Computed values

AlGa2N2Sb in #156 by r²SCAN (remark: without LO-TO splitting) -> ω_max(Γ) 684 cm-1
AgS4Sn2Y in #10 by r²SCAN (remark: without LO-TO splitting) -> ω_max(Γ) 281 cm-1
F6RhY in #148 by GGA-PBEsol (remark: without LO-TO splitting) -> ω_max(Γ) 621 cm-1
spinel MgV2O4 in Fd-3m by SevenNet-0 (machine-learned potential) (remark: not the ground state; without LO-TO splitting) -> ω_max(Γ) 586 cm-1
Al2GaInP4 in #111, uniaxial ε_[001] = +2.4%, ε⊥ = 0 by PET-OMAD-S (machine-learned potential) (remark: without LO-TO splitting) -> ω_max(Γ) 400 cm-1
Pt2Al3 in P-3m1 by LDA (remark: without LO-TO splitting) -> ω_max(Γ) 364 cm-1
TiAl3-type InPd3, [110] axis strained uniaxially by +1.5% by PET-OMat-S (machine-learned potential) (remark: without LO-TO splitting) -> ω_max(Γ) 189 cm-1
AsClSr2 in #166 by AM05 (remark: without LO-TO splitting) -> ω_max(Γ) 165 cm-1
MgLa2GeO6 in R-3, at 20 GPa by PBE0 (remark: without LO-TO splitting) -> ω_max(Γ) 847 cm-1
Co2LaLuSi2 in #74, [100] axis strained uniaxially by -1.2% by r²SCAN (remark: without LO-TO splitting) -> ω_max(Γ) 411 cm-1
CdSe (cadmium selenide) in #225, +2.4% biaxial strain parallel to (110), zero out-of-plane strain by vdW-DF-cx (remark: without LO-TO splitting) -> ω_max(Γ) 85 cm-1 [experiment: unstrained CdSe (wurtzite, P63mc): zone-centre TO phonon 171 cm⁻¹ (A1, Raman spectroscopy)]
In2AlGaN3P in Cm by PET-MAD-S 1.6 (machine-learned potential) (remark: without LO-TO splitting) -> ω_max(Γ) 602 cm-1